Relaxed structures from a DFT study of AlH(CH3) adsorbed on Al-terminated D023-ZrAl3(110)

They can include metastable forms and reference structures, such as a clean host or a free molecule. Learned potentials proposed many of the starting structures, and made any amorphous part.

A slab (Al67CH4Zr18), relaxed in rev-vdW-DF2 with the first 48 atoms held:
90
Lattice="12.1265 0 0 -0.2084 12.1247 0 0 0 25" pbc="T T F"
Al 6.063 0 6
Al 0.993 1.01 6
Al 8.05 2.021 6
Al 2.979 3.031 6
Al 10.036 4.042 6
Al 4.966 5.052 6
Al -0.104 6.062 6
Al 6.952 7.073 6
Al 1.882 8.083 6
Al 8.938 9.094 6
Al 3.869 10.104 6
Al 10.925 11.114 6
Al 3.529 0.505 7.417
Zr 10.662 1.439 7.417
Zr 5.437 2.602 7.417
Al 0.444 3.537 7.417
Al 7.502 4.546 7.417
Zr 2.508 5.481 7.417
Zr 9.41 6.644 7.417
Al 4.416 7.579 7.417
Al 11.474 8.588 7.417
Zr 6.481 9.523 7.417
Zr 1.256 10.685 7.417
Al 8.389 11.62 7.417
Al 6.063 0 8.834
Al 0.993 1.01 8.834
Al 8.05 2.021 8.834
Al 2.979 3.031 8.834
Al 10.036 4.042 8.834
Al 4.966 5.052 8.834
Al -0.104 6.062 8.834
Al 6.952 7.073 8.834
Al 1.882 8.083 8.834
Al 8.938 9.094 8.834
Al 3.869 10.104 8.834
Al 10.925 11.114 8.834
Zr 3.451 0.581 10.25
Al 10.584 1.516 10.25
Al 5.515 2.525 10.25
Zr 0.522 3.46 10.25
Zr 7.423 4.623 10.25
Al 2.43 5.558 10.25
Al 9.488 6.567 10.25
Zr 4.495 7.502 10.25
Zr 11.396 8.665 10.25
Al 6.403 9.599 10.25
Al 1.334 10.608 10.25
Zr 8.467 11.543 10.25
Al 6.066 0.002 11.585
Al 8.047 2.019 11.585
Al 10.031 4.043 11.586
Al -0.102 6.059 11.589
Al 1.877 8.079 11.619
Al 3.869 10.1 11.573
Al 1.006 1.021 11.715
Al 2.971 3.016 11.709
Al 4.985 5.077 11.742
Al 6.94 7.061 11.721
Al 8.953 9.105 11.725
Al 10.915 11.097 11.722
Zr 2.479 5.483 13.034
Zr 6.477 9.534 13.05
Zr 10.649 1.441 13.05
Zr 5.432 2.607 13.065
Zr 9.41 6.634 13.064
Zr 1.273 10.683 13.052
Al 4.441 7.558 13.319
Al 3.473 0.563 13.387
Al 0.5 3.45 13.365
Al 7.435 4.614 13.41
Al 11.44 8.63 13.443
Al 8.457 11.555 13.421
Al 6.074 0.013 14.238
Al 8.046 2.021 14.241
Al 10.029 4.03 14.24
Al 11.986 6.024 14.232
Al 3.894 10.15 14.22
Al 1.922 8.181 14.387
Al 1.005 1.013 14.542
Al 2.99 3.001 14.53
Al 10.925 11.098 14.545
Al 4.954 5.068 14.592
Al 6.901 7.062 14.558
Al 8.949 9.1 14.551
Al 2.33 5.936 15.79
H 2.23 7.729 16.037
C 2.035 5.313 17.636
H 1.847 4.229 17.662
H 1.171 5.825 18.089
H 2.913 5.52 18.266

A slab (Al67CH4Zr18), relaxed in rev-vdW-DF2 with the first 48 atoms held:
90
Lattice="12.1265 0 0 -0.2084 12.1247 0 0 0 25" pbc="T T F"
Al 6.063 0 6
Al 0.993 1.01 6
Al 8.05 2.021 6
Al 2.979 3.031 6
Al 10.036 4.042 6
Al 4.966 5.052 6
Al -0.104 6.062 6
Al 6.952 7.073 6
Al 1.882 8.083 6
Al 8.938 9.094 6
Al 3.869 10.104 6
Al 10.925 11.114 6
Al 3.529 0.505 7.417
Zr 10.662 1.439 7.417
Zr 5.437 2.602 7.417
Al 0.444 3.537 7.417
Al 7.502 4.546 7.417
Zr 2.508 5.481 7.417
Zr 9.41 6.644 7.417
Al 4.416 7.579 7.417
Al 11.474 8.588 7.417
Zr 6.481 9.523 7.417
Zr 1.256 10.685 7.417
Al 8.389 11.62 7.417
Al 6.063 0 8.834
Al 0.993 1.01 8.834
Al 8.05 2.021 8.834
Al 2.979 3.031 8.834
Al 10.036 4.042 8.834
Al 4.966 5.052 8.834
Al -0.104 6.062 8.834
Al 6.952 7.073 8.834
Al 1.882 8.083 8.834
Al 8.938 9.094 8.834
Al 3.869 10.104 8.834
Al 10.925 11.114 8.834
Zr 3.451 0.581 10.25
Al 10.584 1.516 10.25
Al 5.515 2.525 10.25
Zr 0.522 3.46 10.25
Zr 7.423 4.623 10.25
Al 2.43 5.558 10.25
Al 9.488 6.567 10.25
Zr 4.495 7.502 10.25
Zr 11.396 8.665 10.25
Al 6.403 9.599 10.25
Al 1.334 10.608 10.25
Zr 8.467 11.543 10.25
Al 8.055 2.018 11.587
Al 10.038 4.046 11.596
Al 12.021 6.051 11.568
Al 1.871 8.086 11.587
Al 3.868 10.108 11.588
Al 5.853 12.123 11.587
Al 1.006 1.026 11.726
Al 2.962 3.012 11.72
Al 4.964 5.052 11.692
Al 6.943 7.065 11.712
Al 8.956 9.116 11.739
Al 10.914 11.109 11.717
Zr 5.445 2.587 13.047
Zr 2.491 5.49 13.048
Zr 1.27 10.684 13.049
Zr 10.652 1.454 13.06
Zr 9.429 6.633 13.05
Zr 6.476 9.525 13.069
Al 3.466 0.568 13.409
Al 0.497 3.487 13.425
Al 7.409 4.63 13.363
Al 4.455 7.522 13.408
Al 11.418 8.669 13.352
Al 8.444 11.578 13.389
Al 8.044 2.026 14.243
Al 10.017 4.025 14.248
Al -0.081 6.085 14.208
Al 1.875 8.095 14.242
Al 3.866 10.108 14.247
Al 5.854 12.117 14.242
Al 1.003 1.022 14.549
Al 2.966 3.015 14.544
Al 4.936 5.033 14.486
Al 10.909 11.1 14.54
Al 8.927 9.138 14.554
Al 6.883 7.113 14.654
Al 9.202 6.532 15.826
H 7.399 6.688 16.237
C 9.933 6.371 17.646
H 11.026 6.505 17.646
H 9.715 5.377 18.067
H 9.492 7.122 18.319

A slab (Al67CH4Zr18), relaxed in rev-vdW-DF2 with the first 48 atoms held:
90
Lattice="12.1265 0 0 -0.2084 12.1247 0 0 0 25" pbc="T T F"
Al 6.063 0 6
Al 0.993 1.01 6
Al 8.05 2.021 6
Al 2.979 3.031 6
Al 10.036 4.042 6
Al 4.966 5.052 6
Al -0.104 6.062 6
Al 6.952 7.073 6
Al 1.882 8.083 6
Al 8.938 9.094 6
Al 3.869 10.104 6
Al 10.925 11.114 6
Al 3.529 0.505 7.417
Zr 10.662 1.439 7.417
Zr 5.437 2.602 7.417
Al 0.444 3.537 7.417
Al 7.502 4.546 7.417
Zr 2.508 5.481 7.417
Zr 9.41 6.644 7.417
Al 4.416 7.579 7.417
Al 11.474 8.588 7.417
Zr 6.481 9.523 7.417
Zr 1.256 10.685 7.417
Al 8.389 11.62 7.417
Al 6.063 0 8.834
Al 0.993 1.01 8.834
Al 8.05 2.021 8.834
Al 2.979 3.031 8.834
Al 10.036 4.042 8.834
Al 4.966 5.052 8.834
Al -0.104 6.062 8.834
Al 6.952 7.073 8.834
Al 1.882 8.083 8.834
Al 8.938 9.094 8.834
Al 3.869 10.104 8.834
Al 10.925 11.114 8.834
Zr 3.451 0.581 10.25
Al 10.584 1.516 10.25
Al 5.515 2.525 10.25
Zr 0.522 3.46 10.25
Zr 7.423 4.623 10.25
Al 2.43 5.558 10.25
Al 9.488 6.567 10.25
Zr 4.495 7.502 10.25
Zr 11.396 8.665 10.25
Al 6.403 9.599 10.25
Al 1.334 10.608 10.25
Zr 8.467 11.543 10.25
Al 8.048 2.026 11.586
Al 10.037 4.044 11.585
Al 12.021 6.06 11.585
Al 1.886 8.083 11.573
Al 3.872 10.11 11.619
Al 5.858 12.123 11.589
Al 1.011 1.021 11.722
Al 2.968 3.017 11.725
Al 4.978 5.064 11.721
Al 6.928 7.053 11.742
Al 8.954 9.102 11.709
Al 10.914 11.102 11.715
Zr 2.497 5.484 13.05
Zr 6.479 9.551 13.035
Zr 10.66 1.452 13.05
Zr 5.446 2.601 13.064
Zr 9.404 6.649 13.065
Zr 1.258 10.668 13.052
Al 4.438 7.554 13.319
Al 3.486 0.538 13.443
Al 0.51 3.47 13.421
Al 7.432 4.611 13.409
Al 11.414 8.643 13.387
Al 8.477 11.565 13.365
Al 6.1 0.036 14.233
Al 8.06 2.027 14.24
Al 10.035 4.044 14.241
Al 12.009 6.051 14.238
Al 1.835 8.056 14.219
Al 3.77 10.062 14.387
Al 1.009 1.01 14.545
Al 8.969 9.084 14.53
Al 10.922 11.102 14.542
Al 2.973 3.021 14.551
Al 4.976 5.103 14.558
Al 6.936 7.084 14.592
Al 6.02 9.688 15.79
H 4.226 9.76 16.036
C 6.631 9.984 17.639
H 7.714 10.178 17.674
H 6.112 10.844 18.09
H 6.424 9.103 18.267

A slab (Al67CH4Zr18), relaxed in rev-vdW-DF2 with the first 48 atoms held:
90
Lattice="12.1265 0 0 -0.2084 12.1247 0 0 0 25" pbc="T T F"
Al 6.063 0 6
Al 0.993 1.01 6
Al 8.05 2.021 6
Al 2.979 3.031 6
Al 10.036 4.042 6
Al 4.966 5.052 6
Al -0.104 6.062 6
Al 6.952 7.073 6
Al 1.882 8.083 6
Al 8.938 9.094 6
Al 3.869 10.104 6
Al 10.925 11.114 6
Al 3.529 0.505 7.417
Zr 10.662 1.439 7.417
Zr 5.437 2.602 7.417
Al 0.444 3.537 7.417
Al 7.502 4.546 7.417
Zr 2.508 5.481 7.417
Zr 9.41 6.644 7.417
Al 4.416 7.579 7.417
Al 11.474 8.588 7.417
Zr 6.481 9.523 7.417
Zr 1.256 10.685 7.417
Al 8.389 11.62 7.417
Al 6.063 0 8.834
Al 0.993 1.01 8.834
Al 8.05 2.021 8.834
Al 2.979 3.031 8.834
Al 10.036 4.042 8.834
Al 4.966 5.052 8.834
Al -0.104 6.062 8.834
Al 6.952 7.073 8.834
Al 1.882 8.083 8.834
Al 8.938 9.094 8.834
Al 3.869 10.104 8.834
Al 10.925 11.114 8.834
Zr 3.451 0.581 10.25
Al 10.584 1.516 10.25
Al 5.515 2.525 10.25
Zr 0.522 3.46 10.25
Zr 7.423 4.623 10.25
Al 2.43 5.558 10.25
Al 9.488 6.567 10.25
Zr 4.495 7.502 10.25
Zr 11.396 8.665 10.25
Al 6.403 9.599 10.25
Al 1.334 10.608 10.25
Zr 8.467 11.543 10.25
Al 8.052 2.01 11.587
Al 10.04 4.042 11.588
Al 12.021 6.061 11.587
Al 1.88 8.088 11.586
Al 3.873 10.107 11.595
Al 5.844 12.123 11.568
Al 1.009 1.023 11.726
Al 2.961 3.013 11.72
Al 4.965 5.05 11.692
Al 6.944 7.063 11.712
Al 8.961 9.111 11.739
Al 10.919 11.104 11.717
Zr 10.66 1.453 13.049
Zr 5.446 2.586 13.048
Zr 2.493 5.489 13.046
Zr 6.47 9.543 13.049
Zr 9.412 6.639 13.069
Zr 1.27 10.676 13.06
Al 3.478 0.557 13.425
Al 0.508 3.475 13.409
Al 7.444 4.584 13.408
Al 4.502 7.487 13.363
Al 11.43 8.642 13.389
Al 8.471 11.565 13.351
Al 6.085 0.024 14.208
Al 8.061 2.015 14.242
Al 10.04 4.039 14.246
Al 12.014 6.062 14.241
Al 1.887 8.078 14.242
Al 3.852 10.084 14.246
Al 1.005 1.021 14.549
Al 2.963 3.017 14.544
Al 4.947 5.022 14.486
Al 10.91 11.098 14.54
Al 8.983 9.083 14.555
Al 6.993 7.006 14.655
Al 6.372 9.315 15.826
H 6.557 7.516 16.237
C 6.198 10.047 17.644
H 6.273 11.146 17.636
H 5.221 9.78 18.078
H 6.979 9.65 18.309

A slab (Al67CH4Zr18), relaxed in rev-vdW-DF2 with the first 48 atoms held:
90
Lattice="12.1265 0 0 -0.2084 12.1247 0 0 0 25" pbc="T T F"
Al 6.063 0 6
Al 0.993 1.01 6
Al 8.05 2.021 6
Al 2.979 3.031 6
Al 10.036 4.042 6
Al 4.966 5.052 6
Al -0.104 6.062 6
Al 6.952 7.073 6
Al 1.882 8.083 6
Al 8.938 9.094 6
Al 3.869 10.104 6
Al 10.925 11.114 6
Al 3.529 0.505 7.417
Zr 10.662 1.439 7.417
Zr 5.437 2.602 7.417
Al 0.444 3.537 7.417
Al 7.502 4.546 7.417
Zr 2.508 5.481 7.417
Zr 9.41 6.644 7.417
Al 4.416 7.579 7.417
Al 11.474 8.588 7.417
Zr 6.481 9.523 7.417
Zr 1.256 10.685 7.417
Al 8.389 11.62 7.417
Al 6.063 0 8.834
Al 0.993 1.01 8.834
Al 8.05 2.021 8.834
Al 2.979 3.031 8.834
Al 10.036 4.042 8.834
Al 4.966 5.052 8.834
Al -0.104 6.062 8.834
Al 6.952 7.073 8.834
Al 1.882 8.083 8.834
Al 8.938 9.094 8.834
Al 3.869 10.104 8.834
Al 10.925 11.114 8.834
Zr 3.451 0.581 10.25
Al 10.584 1.516 10.25
Al 5.515 2.525 10.25
Zr 0.522 3.46 10.25
Zr 7.423 4.623 10.25
Al 2.43 5.558 10.25
Al 9.488 6.567 10.25
Zr 4.495 7.502 10.25
Zr 11.396 8.665 10.25
Al 6.403 9.599 10.25
Al 1.334 10.608 10.25
Zr 8.467 11.543 10.25
Al 6.062 0.004 11.605
Al 8.042 2.022 11.586
Al 10.032 4.039 11.588
Al -0.105 6.06 11.586
Al 1.877 8.084 11.583
Al 3.872 10.083 11.583
Al 1 1.009 11.721
Al 2.965 3.03 11.714
Al 4.983 5.058 11.723
Al 6.94 7.06 11.722
Al 8.953 9.107 11.725
Al 10.91 11.094 11.722
Zr 9.425 6.63 13.047
Zr 1.265 10.647 13.05
Al 3.498 0.496 13.127
Zr 10.666 1.439 13.057
Zr 5.429 2.584 13.084
Zr 2.51 5.493 13.063
Zr 6.475 9.539 13.051
Al 0.517 3.462 13.417
Al 7.443 4.6 13.41
Al 4.494 7.519 13.397
Al 11.411 8.642 13.418
Al 8.466 11.553 13.405
Al 8.057 2.017 14.237
Al 10.042 4.042 14.241
Al 12.019 6.055 14.241
Al 1.891 8.066 14.239
Al 3.884 10.076 14.239
Al 5.875 12.103 14.268
Al 5.005 5.105 14.532
Al 6.96 7.071 14.53
Al 8.953 9.101 14.546
Al 0.986 0.987 14.552
Al 10.908 11.094 14.552
Al 2.969 3.241 14.691
Al 3.473 0.932 15.71
H 3.266 2.652 16.267
H 3.667 11.079 17.33
C 3.895 0.05 17.421
H 4.892 0.351 17.778
H 3.151 0.351 18.174
